Simulation summary

RbMgScF6 [#74] by r2SCAN shifted to the HSE06 gap => static refractive index n(0) 1.40, ion-clamped dielectric constant 1.97, n(589 nm) 1.41, birefringence in the long-wavelength limit 0.017, optical birefringence at 589 nm 0.018, Abbe number 89
KNa2SbBr6 [#146] by r2SCAN shifted to the HSE06 gap + spin-orbit coupling => static refractive index n(0) 1.95, ion-clamped dielectric constant 3.80, n(589 nm) 2.05, birefringence in the long-wavelength limit 0.006, optical birefringence at 589 nm 0.010, Abbe number 12
HgAs [#166] by r2SCAN+rVV10 shifted to the HSE06 gap => static refractive index n(0) 3.81, ion-clamped dielectric constant 14.5, n(589 nm) 5.09, birefringence in the long-wavelength limit 0.072, optical birefringence at 589 nm 0.565, threshold energy for direct absorption of 1 per micrometer 1.44 eV
AcMnTeO6 [#9] by r2SCAN+U shifted to the HSE06 gap => static refractive index n(0) 1.91, ion-clamped dielectric constant 3.66, n(589 nm) 1.96, birefringence in the long-wavelength limit 0.095, optical birefringence at 589 nm 0.116, Abbe number 23